We ran HSE06 on r2SCAN geometries on an O atom (bonded to 4 Zn at 1.95 to 2.08 Å) in amorphous Ga-Zn-O with Ga:Zn = 1:5 (no defects, quench #3) (remark: such values missed their lab check; a learned potential made the glass) and found that its C_Q (e²qQ/h) of ¹⁷O is 1.77 MHz. When an O atom (neighbours Zn at 1.86 Å (which has 3 O), Zn at 1.95 Å (4 O), Zn at 2.14 Å (4 O), In at 2.17 Å (5 O); 2.46 Å from the defect) at an O vacancy (charge +2; the missing O was bonded to 1 In and 3 Zn; nearest metals Zn at 2.0 Å, Zn at 2.2 Å, Zn at 2.5 Å, In at 2.6 Å and In at 3.3 Å) in amorphous In-Zn-O with In:Zn = 1:5 (smeared by 1 eV, energy axis anchored to the peak position measured for ZnO) is calculated with LAK with a full core hole on r2SCAN geometries (remark: not checked against measurements; a learned potential made the glass), the O K-edge XANES peak height (absolute cross section, peak 1 of 3) is 0.75 Mb, the σ_peak (O K-edge, 2nd of 3 peaks) is 0.84 Mb and the O K-edge absorption cross section at the 3rd of 3 peaks is 0.85 Mb.